[PBEsol ΔSCF on r²SCAN+rVV10 geometries] Ru(0001), with a quarter layer of O in hcp hollows (2×2), Cl atom (in Cl3MoO; bonded to Mo) of reacted MoOCl4 (split into Cl3MoO (on O and Ru) and Cl (on Ru)), coverage 0.99 per nm² (remark: its lab check passed, but had no case like this; other products may be lower): Cl 2p3/2 BE (vs. E_F, one-point calibration to experiment) = 197.60 eV
[HSE06-D3(BJ)//r²SCAN+rVV10] hydroxylated monoclinic ZrO2(-111), with 4.5 bridging OH per nm², reaction Ru(tmm)(CO)3 → Ru(tmm)(CO)2* + CO (Ru(tmm)(CO)3 = tricarbonyl(trimethylenemethane)ruthenium) at a full inhibitor layer of aniline (bound by aniline + OH* → C6H6N* + H2O; 2.3 per nm²), less one molecule per cell,, 1.33 nm² cell (remark: not checked against measurements; an unconfirmed saddle): transition-state energy relative to the separated reactants = 0.75 eV, barrier height measured from the adsorbed state = 1.85 eV, ΔE_TS, inhibited minus uninhibited surface, each at its best site = 0.04 eV
[ωB97M-V//r²SCAN+rVV10] Si(100)-(2×1) with two H per dimer, one on each dimer atom, reaction AcOH → OAc* + H* (by O-H scission, opening one of the surface's Si-Si bonds; AcOH = acetic acid), cell footprint 1.18 nm² (remark: r2SCAN+rVV10 missed its lab check on barriers): barrier height measured from the adsorbed state = 1.62 eV, transition-state energy relative to the separated reactants = 1.19 eV
[binary-encounter-Bethe (BEB) theory on Hartree-Fock orbitals with an ωB97M-V threshold] gaseous Se(SMe)2, name: bis(methanethiolato)selenium (remark: not checked against measurements): peak total electron-impact ionisation cross-section = 17.2 Å², position of the maximum in the electron ionisation cross-section = 64 eV
[r²SCAN+rVV10//rev-vdW-DF2] the reaction Hf(N(CH3)2)2(NH3)* → Hf(N(CH3)2)2(NH2)* + H* on Hf/N-terminated HfN(100) (remark: the same calculation in rev-vdW-DF2 missed its lab check; the program warned about an electronic state; the barrier may be too low, as DFT didn't follow the whole path): energy barrier for the surface reaction from the adsorbed initial state = 0.49 eV
[RPBE//r²SCAN+rVV10] fluorinated bixbyite In2O3(111), with 3.4 F per nm², reaction In* + 3 F* + 2 NH3(g) → In vacancy + InF3(NH3)2(g) at a top In atom (originally bonded to 3 O and 3 F), 1.78 nm² cell (remark: not checked against measurements): ΔE_overall per atom removed = 1.90 eV
[DFT (r2SCAN)] Ga2O3 in the amorphous state, O atom (bonded to 3 Ga; 2.98 Å from the defect) at interstitial H (charge -1; as H on metal; nearest metals Ga at 1.6 Å, Ga at 2.8 Å, Ga at 2.9 Å, Ga at 3.0 Å and Ga at 3.2 Å) (remark: such values missed their lab check; a learned potential made the glass; usually not the lowest form at this charge): ¹⁷O quadrupolar coupling constant C_Q = 4.24 MHz, asymmetry η_Q of the quadrupole coupling tensor = 0.54
[r²SCAN+rVV10] dicobalt hexacarbonyl tert-butylacetylene adsorbed on dried amorphous SiO2, with strained, exposed Si and 1.4 free OH per nm², not dissociated, surface concentration 0.69E14 cm-2 (remark: one small patch, and a learned potential made the glass; the surface is metastable, as it has a lower form): adsorption-induced deformation energy of the surface = 0.03 eV, adsorbate distortion energy = 0.02 eV, interaction energy of the deformed adsorbate and surface = -0.90 eV, E_ads,nl (nonlocal dispersion part of the adsorption energy) = -0.59 eV
[RPBE on rescaled rev-vdW-DF2 geometries] single ruthenium atom substituted into the copper lattice 2.1 Å beneath the (111) face (remark: the same calculation in rev-vdW-DF2 missed its lab check on pure metals): formation energy of substitutional Ru on the Cu site (referenced to the elemental solids) = 1.08 eV, energy change on moving the impurity to this site from an equivalent site 4.1 Å below the surface = 0.16 eV
[hybrid DFT (HSE06)] monoclinic hafnium(IV) oxide (space group P2_1/c), vacancy–C defect pair (VO–CO), lowest-energy configuration for each charge state (remark: not checked against measurements): (0/-1) CTL above the VBM = 4.54 eV, dε(0/-1)/dP, referenced to the VBM = 2 meV/GPa, shift per unit pressure of the (0/-1) trap depth measured from the conduction band edge, E_C − E_T = -2 meV/GPa
[transition-state theory on PBE0-D3(BJ)//ωB97M-V] gas-phase reaction AsH2I → AsH + HI (remark: not checked against measurements; the products need a change of spin): common logarithm of the unimolecular rate coefficient in the high-pressure limit (s⁻¹), 200 °C = -9.2, common logarithm of the unimolecular rate coefficient in the high-pressure limit (s⁻¹), 300 °C = -5.1, common logarithm of the unimolecular rate coefficient in the high-pressure limit (s⁻¹), 400 °C = -2.2
[ωB97M-V//PBE0-D3(BJ)] the gas-phase reaction [La(NCO)3]2 → 2 La(NCO)3 (remark: not checked against measurements; unsure, as CCSD(T) disagrees; the dimer is a loose pair): Δ_dissH(298 K) = 292.1 kJ/mol, ΔG (298 K, 1 bar) = 219 kJ/mol, ΔG (500 K, 1 bar) = 173 kJ/mol, ΔG (700 K, 1 bar) = 129 kJ/mol
[DFT (r2SCAN)] low-density a-InGaZnO4 model with ρ = 4.75 g·cm⁻³, O atom (bonded to 1 In, 1 Ga and 1 Zn; 3.42 Å from the defect) at interstitial H (charge -1; as H on metal; nearest metals Zn at 1.7 Å, In at 1.9 Å, In at 3.4 Å, Zn at 3.5 Å and Ga at 3.5 Å) (remark: such values missed their lab check; a learned potential made the glass; usually not the lowest form at this charge; includes a lasting rearrangement of the glass): ¹⁷O quadrupolar coupling constant C_Q = 4.66 MHz, asymmetry η_Q of the quadrupole coupling tensor = 0.61
[r²SCAN+rVV10] P42/nmc tetragonal HfO2 containing 12.5% scandium and 12.5% niobium on the metal sites, stress-free, Hf24Sc4Nb4O64 SQS supercell, one configuration (remark: the tetragonal cell is distorted, and is tetragonal only on average): average Born effective charge of Sc = 4.03 e, average Born effective charge of Hf = 5.30 e, average Born effective charge of Nb = 6.04 e, average Born effective charge of O = -2.62 e
[LDA on r²SCAN+rVV10 geometries] wurtzite AlN, 180° domain wall, (10-10) wall plane, zigzag IDB*, +2% biaxial strain in the c-plane (remark: not checked against measurements): domain-wall energy = 238.3 mJ/m², DW migration barrier (whole wall, one step) = 409.7 mJ/m²
[PBE0-D3(BJ)//ωB97X-D3(BJ)] gas-phase silylation Ir(MeCp)(cod) + SiH4 → Ir(SiH3)(cod) + MeCpH, MeCpH: 1-methylcyclopentadiene, cod: 1,5-cyclooctadiene (remark: not checked against measurements): relative enthalpy ΔH of the singlet TS in step 1 of 2 at 298 K (separated reactants as zero) = 92.6 kJ/mol
[HSE06 on r²SCAN+rVV10 geometries] an antiparallel bilayer of SnSe2 in AbC AcB stacking, sites lettered from the bottom, anions in capitals (remark: not checked against measurements): ⟨φ⟩_top − ⟨φ⟩_bottom (layer averages of the electrostatic potential at the atoms) = 15.4 mV
[DFT (LDA)] rutile TiO2 with 2 Al_Ti and 1 V_O per 8-f.u. cell, (110) film commensurately strained to a IrO2 substrate, minimum-energy configuration among those examined, Cm symmetry, ideal rutile axes ordered a ≤ b (remark: the same calculation in PBEsol on the r2SCAN+rVV10 structure missed its lab check): ε_∞ along a = 5.75, ε^∞_bb = 5.75, optical dielectric constant along the c axis = 6.14
[r²SCAN+rVV10] Al2O3 in the amorphous state, one N2 molecule, at the bottleneck of one simulation cell, centered 0.73 Å from the nearest atom of the unperturbed glass, shortest guest–host contact N···O 1.95 Å (remark: not checked against measurements; a learned potential made the glass; bonds of the glass change; for the intact gas, which may also react with the glass; the gas is partly an ion, which semilocal DFT favours; one of the path's saddles is unconfirmed, so the barrier may be too low; a lower path may be missing): permeation barrier (highest point on the lowest-barrier path through the glass, relative to the free gas) = 4.98 eV, percolation barrier for diffusion through the glass, measured from the deepest site = 4.29 eV, ΔE_ZPE for the barrier to permeation = 0.07 eV
[r²SCAN+rVV10] tBuCOOH adsorbed on bare Mo(110), coverage 0.89 per nm², intact: d_min(O_ads-Mo_surf) = 2.15 Å, d_min(C_ads-Mo_surf) = 2.17 Å, largest Δd(C-O) on adsorption = 0.238 Å
[RPBE//rev-vdW-DF2] PFO on the (111) surface of iridium (remark: the same calculation in rev-vdW-DF2 missed its lab check): formation energy w.r.t. H2O(g) + PH3(g) + HF(g) + H2(g) = -1.65 eV
[DFT (r2SCAN)] β-trisilicon tetranitride, vacancy–Ge defect pair (VN–GeSi), charge state -3, at the N site coordinated by 3 Si at 1.73–1.74 Å: mean Bader charge per atom for 2 N atoms lying 2.2 Å from the defect center = -2.17 e, mean Bader charge per atom for 2 Si atoms lying 2.3 Å from the defect center = 2.02 e, q_Bader(N) for one atom 2.5 Å from the defect center = -2.23 e, q_Bader(Si) for one atom 3.0 Å from the defect center = 3.11 e, q_Bader(Si) for one atom 3.1 Å from the defect center = 3.11 e, q_Bader(N) for one atom 3.2 Å from the defect center = -2.35 e
[RPBE//rev-vdW-DF2] Al(hfac)(CH3)2 adsorbed on Rh(211), hfac: hexafluoroacetylacetonate (remark: the same calculation in rev-vdW-DF2 missed its lab check; some starts fell apart, so it may be short-lived): adsorbate binding energy (negative = attractive) = -0.08 eV, formation energy referenced to solid Al and gas-phase CH4, H2O, HF and H2 = 10.97 eV
[transition-state theory on rev-vdW-DF2//r²SCAN+rVV10 (no better than guessing on published processes)] pristine Co(0001) compared to a-SiO2 with a surface OH density of 4.1 per nm², initial uptake of tricarbonyl(trimethylenemethane)ruthenium after the inhibitor acetylacetone (enol) (100 Pa; a full layer wherever it stays), under 10 Pa of precursor (remark: this method missed its lab check on sticking probabilities; first steps on ideal surfaces, not a film's selectivity; one patch of a glass that a learned potential made; the limits are for a further step that takes 1 s or no time; the reference surface relaxed to a lower form; the slab has a lower form; this approach missed its lab check on selectivity; uptake on Co(0001) is rough): minimum log10 ratio of the uptake rate on Co(0001) to that on SiO2 at 250 °C = -10.8, minimum log10 ratio of the uptake rate on Co(0001) to that on SiO2 at 350 °C = -9.5, upper limit of log10 of the uptake rate on Co(0001) over that on SiO2 at 250 °C = -8.4, upper limit of log10 of the uptake rate on Co(0001) over that on SiO2 at 350 °C = -5.5
[r²SCAN ΔSCF on HSE06+D3(BJ) geometries] monolayer WS2 capped with amorphous HfO2, O atom (bonded to 3 Hf at 2.15 to 2.31 Å; 0.0 Å from the defect's centre; 2.0 Å into the amorphous HfO2 from the interface) at an O dangling bond (backed by three Hf) (charge -1; 2.0 Å into the amorphous HfO2 from the interface) in a stack (remark: atoms' shifts narrowly missed their lab check; one small model of the interface): XPS binding-energy shift of O 1s from the same atom's defect-free value = -2.51 eV
[ωB97M-V//PBE0-D3(BJ)] gas-phase reaction MoOBr4 + SiH4 → Mo(O)HBr3 + SiH3Br (remark: not checked against measurements): reaction enthalpy ΔH_r at T = 298 K = -46.3 kJ/mol, ΔG (298 K, 1 bar) = -55 kJ/mol, ΔG (500 K, 1 bar) = -62 kJ/mol, ΔG (700 K, 1 bar) = -68 kJ/mol
[DFT (r2SCAN)] interstitial O in a stack of amorphous HfO2 sandwiched between Ti3AlC(001) electrodes, interface 2, 1.8 Å from the electrode's surface plane, 7.2×10¹³ /cm² (remark: one site in one model): defect-induced gain in Bader electrons of the electrode = -0.91, shortest bond distance from the O atom, to a neighboring Al = 1.82 Å, Bader partial charge of O = -1.53 e
[LAK on r²SCAN geometries] amorphous 5:1:3 indium-gallium-zinc oxide, interstitial H (charge 0; as H on metal; nearest metals Zn at 1.7 Å, In at 2.2 Å, Zn at 2.6 Å, Ga at 3.0 Å and Ga at 3.2 Å) (remark: not checked against measurements; a learned potential made the glass; the structure isn't a minimum in HSE06; this form is never the stable one in HSE06): In, Ga and H hyperfine-induced ESR width (SD of the full spectrum about its centre) = 19.8 mT, rms EPR linewidth ΔB_rms (whole pattern, In, Ga and H hyperfine structure, top-contributing nucleus left out) = 12.7 mT, participation ratio (PR) of the spin density as a fraction of a roughly 170-atom cell = 0.039
[DFT (r2SCAN)] triclinic ordered Hf0.5Zr0.5O2 (space group P-1), Si at an interstitial site (Si_i), ordered alloy: Q_Bader(Si), q = +4 = 3.29 e, Q_Bader(Si), q = +2 = 2.01 e, Q_Bader(Si), q = 0 = 1.01 e
[r²SCAN with HSE06 band edges] cubic yttrium sesquioxide (space group Ia-3), C-for-Y substitution (CY), Wyckoff position 24d, 6-fold coordinated by O, mean distance 2.28 Å, chemical potentials at the lowest formation energy: Δμ(C) = 0 eV, Δμ(Y) = -5.68 eV (referenced to the elements) (remark: not checked against measurements): E_f(q = +1, E_F = E_VBM) = 0.61 eV, E_f(q = 0, E_F = E_VBM) = 4.97 eV, E_f(q = -1, E_F = E_VBM) = 7.72 eV, E_f(q = -2, E_F = E_VBM) = 12.75 eV, E_f(q = -3, E_F = E_VBM) = 17.87 eV, defect formation energy at mid-gap = 3.44 eV
[r²SCAN+rVV10] bare (001) face of tetragonal-phase SrTiO3, terminated by a SrO plane, etch step *Sr + *OH + HCl(g) → *Sr-Cl + H2O(g) (HCl turning OH into H2O, with its Cl going to Sr; once the site has reacted with 1 HCl), simulation cell with a 1.21 nm² cross-section parallel to the surface (remark: the saddle covers only a later part of the step): Bader charge on the reacting Ti atom in the transition state = 2.31 e, Bader charge on the reacting O atom in the transition state = -1.38 e, Bader charge on the reacting Cl atom in the transition state = -0.40 e, Bader charge on the reacting H atom in the transition state = 0.36 e
[r²SCAN-D4/SMD//B3LYP-D4] Si–H bond cleavage in Si(OH)3-H by OH⁻ in aqueous solution, 3 additional explicit water molecules, 1 M etchant, associative pathway, not the lowest path found (remark: this method missed its lab check): Gibbs free energy barrier at 25 °C (largest rise from the reactants or any preceding minimum) = 51.9 kJ/mol